r2SCAN gives a Ga atom (bonded to 4 O at 1.83 to 2.05 Å) in amorphous Ga-Zn oxide (Ga:Zn = 1:2) (defect-free, quenched sample 7) (remark: such values missed their lab check; a learned potential made the glass) a ⁷¹Ga QCC (C_Q) of 26.8 MHz and an asymmetry parameter of the nuclear quadrupole interaction of 0.32.
r2SCAN predicts that a Ga atom (bonded to 4 O at 1.82 to 1.88 Å) (the 3rd highest in coupling of 3 such) in amorphous In-Ga-Zn oxide (In:Ga:Zn = 1:4:1) (defect-free, quenched sample 4) (remark: such values missed their lab check; a learned potential made the glass) has a ⁷¹Ga QCC (C_Q) of 14.3 MHz and an asymmetry parameter of the nuclear quadrupole interaction of 0.06.
r2SCAN gives a Ga atom (bonded to 5 O at 1.82 to 2.22 Å) in In-Ga-Zn oxide (amorphous, 2:1:2 metal atomic ratio) (pristine, quenched model 6) (remark: such values missed their lab check; a learned potential made the glass) a ⁷¹Ga QCC (C_Q) of 34.9 MHz and an asymmetry parameter of the nuclear quadrupole interaction of 0.38.
LAK on r2SCAN geometries gives a Ga atom (neighbours O at 1.80, 1.86 and 1.91 Å; H at 1.66 Å; nearest metal Ga at 2.95 Å; 1.6 Å from the defect) at an O vacancy holding one H (charge +1; as H on metal; the missing O was bonded to 3 Ga; nearest metals Ga at 1.6 Å, Ga at 1.9 Å, Ga at 3.0 Å, Ga at 3.2 Å and Ga at 3.6 Å) in a-Ga-Zn-O (cation ratio Ga:Zn = 5:1) (remark: such values missed their lab check; a learned potential made the glass; includes a lasting rearrangement of the glass) a ⁷¹Ga QCC (C_Q) of -26.6 MHz and an asymmetry parameter of the nuclear quadrupole interaction of 0.51.
r2SCAN predicts that a Ga atom (bonded to 4 O; 1.95 Å from the defect) at an O vacancy (charge +2; the missing O was bonded to 2 Ga and 1 Zn; nearest metals Ga at 2.0 Å, Ga at 2.4 Å, Zn at 2.9 Å, Ga at 3.0 Å and Zn at 3.7 Å) in a-Ga-Zn-O (cation ratio Ga:Zn = 2:1) (remark: such values missed their lab check; a learned potential made the glass; includes a lasting rearrangement of the glass) has a ⁷¹Ga QCC (C_Q) of -21.8 MHz and an asymmetry parameter of the nuclear quadrupole interaction of 0.55.
HSE06 on r2SCAN geometries gives a Ga atom (bonded to 5 O at 1.84 to 2.25 Å) in a-In-Ga-O (cation ratio In:Ga = 1:2) (pristine, quenched model 7) (remark: such values missed their lab check; a learned potential made the glass) a ⁷¹Ga QCC (C_Q) of 18.5 MHz.
r2SCAN predicts that a Ga atom (bonded to 5 O at 1.85 to 2.10 Å) in In-Ga-Zn oxide (amorphous, 1:2:1 metal atomic ratio) (pristine, quenched model 7) (remark: such values missed their lab check; a learned potential made the glass) has a ⁷¹Ga QCC (C_Q) of -11.3 MHz and an asymmetry parameter of the nuclear quadrupole interaction of 0.83.
HSE06 on r2SCAN geometries predicts that a Ga atom (bonded to 4 O; 3.67 Å from the defect) at an O vacancy (charge +2; the missing O was bonded to 2 In and 2 Ga; nearest metals Ga at 2.4 Å, In at 2.5 Å, Ga at 2.6 Å, In at 2.9 Å and In at 3.6 Å) in In-Ga-Zn oxide (amorphous, 2:3:1 metal atomic ratio) (remark: such values missed their lab check; a learned potential made the glass) has a ⁷¹Ga QCC (C_Q) of 15.8 MHz.